crystal & symmetry & lab value & method & remark & enthalpy of formation [eV/atom] \\
\hline
Sc$_{4}$As$_{2}$SbSe & P2/m, #10 & - & DFT (PBEsol) & - & -1.40 \\
VRuCoSi3 & Pmm2 & - & r2SCAN+rVV10 & - & -0.37 \\
ordered ZnSe$_{0.1}$S$_{0.1}$Te$_{0.8}$ & C222, #21 & - & DFT (PBEsol) & - & -0.44 \\
NpP$_{2}$ & P4/nmm, #129 & - & DFT (PBEsol) & - & -0.63 \\
ordered Hg$_{0.75}$Zn$_{0.25}$S$_{0.75}$Te$_{0.25}$ & Pm, #6 & - & r2SCAN meta-GGA & - & -0.33 \\
Sc$_{2}$Se$_{3}$ & Immm, #71 & - & MACE-MPA-0 (machine-learned potential) & - & -1.28 \\
Ba2CuNi3P8 & P-4m2 & - & SevenNet-l3i5 (machine-learned potential) & - & -0.64 \\
MnPt3 & P63/mmc & - & DFT (PBEsol) & - & -0.24 \\
C2H8ClNOGe & P-1 & - & r2SCAN+D3(BJ) & - & -0.25 \\
Y2NiPtGa4Al8 & I4/mmm & - & DFT (PBEsol) & - & -0.58 \\
InAl$_{5}$As$_{4}$P$_{2}$ & P3m1, #156 & - & PET-OMAD-S (machine-learned potential) & - & -0.41 \\
V$_{2}$Mn$_{3}$Au & P6$_{3}$/mmc, #194 & - & MACE-MPA-0 (machine-learned potential) & - & 0.09 \\
ordered W$_{1.5}$Mo$_{0.5}$TaAl & Pm, #6 & - & PET-OMat-S (machine-learned potential) & - & -0.11 \\
Ag2FeGeSe4 & Pmn21 & Ag2FeGeSe4 (phase not stated): formation enthalpy = -228.7 kJ/mol (298 K, first of two phase regions, EMF of galvanic cells) & r2SCAN meta-GGA & not the ground state & -0.27 \\
ordered ZnPbS$_{0.5}$Se$_{1.5}$ & P3m1, #156 & - & DFT (PBEsol) & - & -0.46 \\
HfZrVSe$_{6}$ & R3, #146 & - & MACE-MPA-0 (machine-learned potential) & doubtful: it includes the strain energy of another functional's geometry & -1.07 \\
ordered RbCuS$_{0.5}$Te$_{0.5}$ & Amm2, #38 & - & r2SCAN meta-GGA & - & -0.78 \\
Ag$_{3}$NbO$_{4}$ & I-42m, #121 & - & MS1 & - & -1.17 \\
Ti$_{2}$NiF$_{9}$ & P-3m1, #164 & - & WC & doubtful: it includes the strain energy of another functional's geometry & -2.93 \\
Cr$_{8}$Co & I4/mmm, #139 & - & MS0 & doubtful: it includes the strain energy of another functional's geometry & 0.23 \\
MgCu$_{2}$O$_{3}$ & Cmmm, #65 & - & r2SCAN meta-GGA & doubtful: it includes the strain energy of another functional's geometry & -1.26 \\
NaCuPS$_{4}$ & I-4, #82 & - & r2SCAN meta-GGA & doubtful: it includes the strain energy of another functional's geometry & -0.55 \\
Hf$_{3}$Sn$_{2}$S$_{3}$Se$_{7}$ & P3m1, #156 & - & DFT-LDA & doubtful: it includes the strain energy of another functional's geometry & -1.02 \\
Ca$_{2}$AuP & R3m, #160 & - & RPA@r2SCAN & - & -0.94 \\